Relaxed structures from a DFT study of atomic Al adsorbed on Al/Rh-terminated RhAl(110) precovered with 4.0 Cl per nm²

They can include metastable forms and reference structures, such as a clean host or a free molecule. Learned potentials proposed many of the starting structures, and made any amorphous part.

A slab (Al33Cl4Rh32), relaxed in rev-vdW-DF2 with the first 32 atoms held:
69
Lattice="10.3569 0 0 -3.4523 9.7646 0 0 0 22.5" pbc="T T F"
Rh 0.863 1.221 6
Al 3.452 1.221 6
Rh 6.042 1.221 6
Al 8.631 1.221 6
Al 0 3.662 6
Rh 2.589 3.662 6
Al 5.178 3.662 6
Rh 7.768 3.662 6
Rh -0.863 6.103 6
Al 1.726 6.103 6
Rh 4.315 6.103 6
Al 6.905 6.103 6
Al -1.726 8.544 6
Rh 0.863 8.544 6
Al 3.452 8.544 6
Rh 6.042 8.544 6
Al 0 0 8.114
Rh 2.589 0 8.114
Al 5.178 0 8.114
Rh 7.768 0 8.114
Rh -0.863 2.441 8.114
Al 1.726 2.441 8.114
Rh 4.315 2.441 8.114
Al 6.905 2.441 8.114
Al -1.726 4.882 8.114
Rh 0.863 4.882 8.114
Al 3.452 4.882 8.114
Rh 6.042 4.882 8.114
Rh -2.589 7.324 8.114
Al 0 7.324 8.114
Rh 2.589 7.324 8.114
Al 5.179 7.324 8.114
Rh 0.869 1.216 10.186
Al 3.461 1.218 10.223
Rh 6.044 1.22 10.231
Al 8.63 1.22 10.222
Rh 2.583 3.664 10.188
Rh 7.761 3.655 10.203
Rh -0.854 6.095 10.185
Al 1.728 6.097 10.223
Rh 4.313 6.118 10.204
Al 6.902 6.106 10.219
Rh 0.882 8.543 10.206
Rh 6.037 8.536 10.203
Al 3.472 8.56 10.249
Al -0.007 3.64 10.251
Al 5.175 3.665 10.267
Al -1.722 8.54 10.268
Rh 7.863 0.014 12.27
Rh 2.578 0.079 12.268
Rh -0.833 2.366 12.268
Rh 4.23 2.426 12.266
Al 3.518 4.836 12.337
Rh 0.889 4.92 12.311
Rh 6.133 4.907 12.26
Rh 7.794 7.236 12.264
Rh 2.561 7.269 12.291
Al -0.054 7.362 12.345
Al 1.666 2.503 12.411
Al 6.817 2.516 12.415
Al -1.638 4.827 12.373
Al -3.376 9.7 12.361
Al 1.828 9.673 12.421
Al 5.081 7.383 12.492
Cl 4.175 0.752 14.29
Cl 7.874 1.657 14.3
Al 1.744 6.124 14.257
Cl 6.255 6.526 14.321
Cl 1.761 6.134 16.358

A slab (Al33Cl4Rh32), relaxed in rev-vdW-DF2 with the first 32 atoms held:
69
Lattice="10.3569 0 0 -3.4523 9.7646 0 0 0 22.5" pbc="T T F"
Rh 0.863 1.221 6
Al 3.452 1.221 6
Rh 6.042 1.221 6
Al 8.631 1.221 6
Al 0 3.662 6
Rh 2.589 3.662 6
Al 5.178 3.662 6
Rh 7.768 3.662 6
Rh -0.863 6.103 6
Al 1.726 6.103 6
Rh 4.315 6.103 6
Al 6.905 6.103 6
Al -1.726 8.544 6
Rh 0.863 8.544 6
Al 3.452 8.544 6
Rh 6.042 8.544 6
Al 0 0 8.114
Rh 2.589 0 8.114
Al 5.178 0 8.114
Rh 7.768 0 8.114
Rh -0.863 2.441 8.114
Al 1.726 2.441 8.114
Rh 4.315 2.441 8.114
Al 6.905 2.441 8.114
Al -1.726 4.882 8.114
Rh 0.863 4.882 8.114
Al 3.452 4.882 8.114
Rh 6.042 4.882 8.114
Rh -2.589 7.324 8.114
Al 0 7.324 8.114
Rh 2.589 7.324 8.114
Al 5.179 7.324 8.114
Rh 0.859 1.216 10.193
Al 3.459 1.228 10.206
Rh 6.031 1.222 10.217
Al 8.625 1.225 10.22
Al -0.021 3.634 10.242
Rh 2.57 3.667 10.2
Rh 7.764 3.668 10.238
Rh -0.857 6.081 10.204
Al 1.727 6.092 10.233
Rh 4.312 6.103 10.201
Al 6.912 6.104 10.241
Rh 0.898 8.535 10.198
Rh 6.047 8.549 10.202
Al -1.729 8.557 10.227
Al 3.478 8.557 10.223
Al 5.175 3.667 10.262
Rh 2.609 0.06 12.197
Rh -2.519 7.323 12.226
Rh 4.372 9.751 12.236
Rh 4.237 2.429 12.259
Rh 9.507 2.375 12.268
Al 3.512 4.826 12.345
Rh 0.855 4.887 12.333
Rh 6.021 4.984 12.293
Rh 2.582 7.291 12.319
Al -0.027 7.358 12.276
Al 1.661 2.464 12.388
Al 6.811 2.494 12.357
Al 5.155 7.367 12.386
Al 1.808 9.702 12.427
Al -1.679 4.855 12.543
Al -3.414 9.75 12.51
Cl 7.865 1.627 14.248
Al 1.701 6.111 14.194
Cl 4.218 0.792 14.323
Cl 7.357 4.948 14.453
Cl 7.263 8.601 14.479

A slab (Al33Cl4Rh32), relaxed in rev-vdW-DF2 with the first 32 atoms held:
69
Lattice="10.3569 0 0 -3.4523 9.7646 0 0 0 22.5" pbc="T T F"
Rh 0.863 1.221 6
Al 3.452 1.221 6
Rh 6.042 1.221 6
Al 8.631 1.221 6
Al 0 3.662 6
Rh 2.589 3.662 6
Al 5.178 3.662 6
Rh 7.768 3.662 6
Rh -0.863 6.103 6
Al 1.726 6.103 6
Rh 4.315 6.103 6
Al 6.905 6.103 6
Al -1.726 8.544 6
Rh 0.863 8.544 6
Al 3.452 8.544 6
Rh 6.042 8.544 6
Al 0 0 8.114
Rh 2.589 0 8.114
Al 5.178 0 8.114
Rh 7.768 0 8.114
Rh -0.863 2.441 8.114
Al 1.726 2.441 8.114
Rh 4.315 2.441 8.114
Al 6.905 2.441 8.114
Al -1.726 4.882 8.114
Rh 0.863 4.882 8.114
Al 3.452 4.882 8.114
Rh 6.042 4.882 8.114
Rh -2.589 7.324 8.114
Al 0 7.324 8.114
Rh 2.589 7.324 8.114
Al 5.179 7.324 8.114
Rh 0.858 1.222 10.215
Al 3.46 1.215 10.207
Rh 6.063 1.202 10.2
Al 8.648 1.247 10.238
Al 0.001 3.661 10.23
Rh 2.587 3.666 10.215
Al 5.172 3.659 10.235
Rh 7.757 3.669 10.195
Rh -0.873 6.11 10.195
Al 1.708 6.078 10.238
Rh 4.296 6.096 10.212
Rh 0.887 8.53 10.199
Al 3.46 8.539 10.221
Al -1.726 8.551 10.234
Rh 6.042 8.564 10.211
Al 6.909 6.1 10.257
Rh 2.58 0.023 12.199
Rh 4.287 2.441 12.202
Rh 9.467 2.498 12.277
Rh 6.069 4.801 12.287
Rh 0.801 4.889 12.278
Rh -2.503 7.325 12.287
Rh 2.606 7.326 12.301
Al 5.244 7.277 12.252
Rh 4.32 9.748 12.3
Al 5.169 0.007 12.359
Al 1.758 2.418 12.38
Al 6.939 2.406 12.382
Al 8.584 4.916 12.392
Al 0.045 7.303 12.382
Al 10.325 0.029 12.517
Al 3.416 4.902 12.518
Al 3.501 8.511 14.17
Cl 0.716 3.154 14.327
Cl 4.176 0.736 14.366
Cl 4.736 4.834 14.459
Cl -2.964 8.58 14.457

A slab (Al33Cl4Rh32), relaxed in rev-vdW-DF2 with the first 32 atoms held:
69
Lattice="10.3569 0 0 -3.4523 9.7646 0 0 0 22.5" pbc="T T F"
Rh 0.863 1.221 6
Al 3.452 1.221 6
Rh 6.042 1.221 6
Al 8.631 1.221 6
Al 0 3.662 6
Rh 2.589 3.662 6
Al 5.178 3.662 6
Rh 7.768 3.662 6
Rh -0.863 6.103 6
Al 1.726 6.103 6
Rh 4.315 6.103 6
Al 6.905 6.103 6
Al -1.726 8.544 6
Rh 0.863 8.544 6
Al 3.452 8.544 6
Rh 6.042 8.544 6
Al 0 0 8.114
Rh 2.589 0 8.114
Al 5.178 0 8.114
Rh 7.768 0 8.114
Rh -0.863 2.441 8.114
Al 1.726 2.441 8.114
Rh 4.315 2.441 8.114
Al 6.905 2.441 8.114
Al -1.726 4.882 8.114
Rh 0.863 4.882 8.114
Al 3.452 4.882 8.114
Rh 6.042 4.882 8.114
Rh -2.589 7.324 8.114
Al 0 7.324 8.114
Rh 2.589 7.324 8.114
Al 5.179 7.324 8.114
Rh 0.867 1.213 10.216
Al 3.467 1.223 10.225
Rh 6.057 1.209 10.197
Al 8.648 1.24 10.244
Al -0.001 3.656 10.228
Rh 2.578 3.669 10.218
Al 5.177 3.668 10.207
Rh 7.765 3.661 10.189
Rh -0.877 6.109 10.192
Al 1.699 6.083 10.23
Rh 4.298 6.098 10.196
Rh 0.89 8.536 10.214
Al 3.456 8.546 10.226
Al -1.724 8.55 10.243
Rh 6.037 8.563 10.221
Al 6.91 6.103 10.256
Rh 2.575 0.046 12.226
Rh 4.371 2.481 12.197
Rh 9.474 2.485 12.275
Rh 6.057 4.819 12.255
Rh 0.78 4.885 12.274
Rh -2.5 7.321 12.293
Rh 2.608 7.321 12.29
Al 5.239 7.264 12.268
Rh 4.303 9.743 12.314
Al 5.141 0.05 12.413
Al 1.777 2.403 12.381
Al 6.956 2.399 12.384
Al 3.373 4.936 12.433
Al 8.568 4.906 12.394
Al 0.042 7.298 12.382
Al 10.327 0.021 12.538
Al 3.469 8.493 14.178
Cl 0.773 3.22 14.314
Cl 4.506 4.199 14.328
Cl 3.958 0.05 14.472
Cl 7.276 8.498 14.471

A slab (Al33Cl4Rh32), relaxed in rev-vdW-DF2 with the first 32 atoms held:
69
Lattice="10.3569 0 0 -3.4523 9.7646 0 0 0 22.5" pbc="T T F"
Rh 0.863 1.221 6
Al 3.452 1.221 6
Rh 6.042 1.221 6
Al 8.631 1.221 6
Al 0 3.662 6
Rh 2.589 3.662 6
Al 5.178 3.662 6
Rh 7.768 3.662 6
Rh -0.863 6.103 6
Al 1.726 6.103 6
Rh 4.315 6.103 6
Al 6.905 6.103 6
Al -1.726 8.544 6
Rh 0.863 8.544 6
Al 3.452 8.544 6
Rh 6.042 8.544 6
Al 0 0 8.114
Rh 2.589 0 8.114
Al 5.178 0 8.114
Rh 7.768 0 8.114
Rh -0.863 2.441 8.114
Al 1.726 2.441 8.114
Rh 4.315 2.441 8.114
Al 6.905 2.441 8.114
Al -1.726 4.882 8.114
Rh 0.863 4.882 8.114
Al 3.452 4.882 8.114
Rh 6.042 4.882 8.114
Rh -2.589 7.324 8.114
Al 0 7.324 8.114
Rh 2.589 7.324 8.114
Al 5.179 7.324 8.114
Rh 0.867 1.22 10.216
Rh 6.062 1.216 10.207
Al 8.634 1.238 10.207
Al 0.003 3.654 10.241
Rh 2.589 3.659 10.241
Al 5.173 3.663 10.211
Rh 7.76 3.662 10.2
Rh -0.851 6.101 10.191
Al 1.703 6.074 10.23
Rh 4.286 6.113 10.197
Al 6.92 6.099 10.244
Al -1.718 8.549 10.223
Rh 0.879 8.537 10.201
Al 3.448 8.539 10.213
Rh 6.049 8.554 10.198
Al 3.458 1.223 10.27
Rh 9.516 2.368 12.22
Rh 6.056 4.834 12.22
Al 5.13 0.054 12.349
Rh 4.409 2.463 12.261
Rh 0.779 4.876 12.297
Rh -2.496 7.328 12.263
Rh 2.602 7.32 12.301
Al 5.273 7.26 12.273
Rh -0.837 9.691 12.272
Rh 4.32 9.699 12.267
Al 10.329 0.018 12.435
Al 3.393 4.935 12.425
Al 8.586 4.897 12.383
Al 0.063 7.28 12.398
Al 1.79 2.379 12.461
Al 6.944 2.414 12.481
Al 3.503 8.473 14.168
Cl 4.581 4.168 14.288
Cl -2.405 8.97 14.341
Cl 8.15 2.716 14.441
Cl 1.284 3.537 14.407

A slab (Al32Cl4Rh32), relaxed in rev-vdW-DF2 with the first 32 atoms held:
68
Lattice="10.3569 0 0 -3.4523 9.7646 0 0 0 22.5" pbc="T T F"
Rh 0.863 1.221 6
Al 3.452 1.221 6
Rh 6.042 1.221 6
Al 8.631 1.221 6
Al 0 3.662 6
Rh 2.589 3.662 6
Al 5.178 3.662 6
Rh 7.768 3.662 6
Rh -0.863 6.103 6
Al 1.726 6.103 6
Rh 4.315 6.103 6
Al 6.905 6.103 6
Al -1.726 8.544 6
Rh 0.863 8.544 6
Al 3.452 8.544 6
Rh 6.042 8.544 6
Al 0 0 8.114
Rh 2.589 0 8.114
Al 5.178 0 8.114
Rh 7.768 0 8.114
Rh -0.863 2.441 8.114
Al 1.726 2.441 8.114
Rh 4.315 2.441 8.114
Al 6.905 2.441 8.114
Al -1.726 4.882 8.114
Rh 0.863 4.882 8.114
Al 3.452 4.882 8.114
Rh 6.042 4.882 8.114
Rh -2.589 7.324 8.114
Al 0 7.324 8.114
Rh 2.589 7.324 8.114
Al 5.179 7.324 8.114
Rh 0.882 1.22 10.198
Rh 6.028 1.23 10.172
Al 8.635 1.223 10.235
Al 0.009 3.665 10.22
Rh 2.596 3.664 10.243
Al 5.172 3.656 10.222
Rh 7.774 3.654 10.175
Rh -0.861 6.117 10.196
Al 1.717 6.11 10.245
Rh 4.324 6.096 10.211
Al 6.893 6.095 10.236
Al -1.728 8.533 10.239
Rh 0.848 8.544 10.213
Al 3.449 8.547 10.213
Rh 6.039 8.536 10.205
Al 3.461 1.214 10.261
Rh 7.764 0.001 12.219
Rh 6.076 4.795 12.217
Rh 7.784 7.253 12.238
Rh 2.608 7.358 12.22
Rh 2.487 0 12.268
Rh 4.41 2.42 12.269
Rh -0.872 2.496 12.25
Rh 0.782 4.891 12.264
Al 8.597 4.891 12.349
Al 5.188 0.01 12.378
Al 10.31 0.028 12.36
Al 1.797 2.381 12.406
Al 6.971 2.395 12.392
Al 3.378 4.973 12.404
Al 0.04 7.3 12.54
Al 5.138 7.356 12.507
Cl 0.776 3.274 14.292
Cl 4.357 4.069 14.289
Cl 6.432 7.369 14.42
Cl -0.23 8.66 14.428
